First-principles data

crystal	symmetry	case	method	remark	result
ZnCaSrAs2	Cmc21	(100) face, 8.5 Å film	PET-MAD-S 1.6 (machine-learned potential)	-	surface formation energy 1.01 J/m2
BaGeAs2O8	C2/m	-	PBE0	-	calculated widest band gap in the vicinity of the Fermi level 5.878 eV; calculated energy gap between occupied and unoccupied states 5.878 eV
TlCd2AgS4	I-42m	-	MACE-MPA-0 (machine-learned potential)	-	shear modulus (VRH average) 11.71 GPa; Young's modulus (Voigt–Reuss–Hill average) 32.37 GPa; elastic modulus C11 53.85 GPa; elastic modulus C12 42.65 GPa; elastic modulus C13 42.00 GPa; elastic modulus C33 49.96 GPa
AuCu3-type Ga3Sc	-	Sn_Ga, 1 in 24	PBEsol	doubtful	DOS near E_F (about ±0.4 eV) 0.349 states/eV per atom